## YRh2Sn [I4/mmm], +3% shear strain between [110] and [001]
r2SCAN results
average nearest-neighbor distance ⟨dNN⟩: 2.835 Å
minimum first-shell distance around Sn: 2.832 Å
largest Sn–ligand distance in the first coordination shell: 3.563 Å

## CsCl-type TiCo, +3% biaxial strain in the (110) plane, other dimensions held
r2SCAN results
average nearest-neighbor distance ⟨dNN⟩: 2.613 Å
minimum first-shell distance around Ti: 2.613 Å
largest Ti–ligand distance in the first coordination shell: 2.664 Å

## Rb2SeO2F4 [I4/m], on the lattice of Rb2TeO2F4
r2SCAN results
average nearest-neighbor distance ⟨dNN⟩: 2.051 Å
⟨dNN⟩ (Se site, 6-fold coordination): 1.780 Å

## VIr [Pmma], on the lattice of CrIr
r2SCAN results
average nearest-neighbor distance ⟨dNN⟩: 2.551 Å
⟨dNN⟩ (V site, 12-fold coordination): 2.626 Å